Simulation summary

| compound | symmetry | functional | result | experimental value |
|---|---|---|---|---|
| rock-salt AgCl | Fm-3m | PBEsol | Poisson's ratio (Voigt–Reuss–Hill average) 0.434; longitudinal sound speed in the polycrystalline material 3.367 km/s; polycrystalline shear wave velocity 1.150 km/s; θ$_{D}$ from elastic constants 142.9 K | Poisson's ratio 0.41 (cerargyrite), longitudinal speed of sound 3.114 km/s (rock salt, 295 K, Hill average of single-crystal elastic constants, ultrasonic pulse), transverse speed of sound 1.194 km/s (rock salt, 295 K, Hill average of single-crystal elastic constants, ultrasonic pulse), Debye temperature 183 K (298 K, calorimetric, fitted to room-temperature data) |
| YTaO$_{4}$ | P$\bar{4}$m2, #115 | PBE0@PBE | theoretical energy gap 5.06 eV | YTaO4 (phase not stated): optical gap 5.1 eV (undoped, absorption and luminescence spectra) |